Computed values

At the r2SCAN+rVV10 level, the reaction Ta-N + CH3OH → Ta-OCH3 + H-N of one molecule with one Ta-N bond in amorphous-phase Ta$_{3}$N$_{5}$ (avg. over 3 typical bond sites) (remark: this method missed its lab check on reaction energies; a learned potential made the glass; the search is unsure in glasses with a metal; many such bonds gave no path; at some sites the attacked bond doesn't fully break) shows a reaction energy (from the free gas and the empty glass, negative if favourable) of 2.44 eV. According to rev-vdW-DF2, CH3CO adsorbed on Al/Ru-terminated RuAl(110) (remark: this method missed its lab check) has a formation energy (against CH4(g), H2O(g) and H2(g)) of 1.06 eV.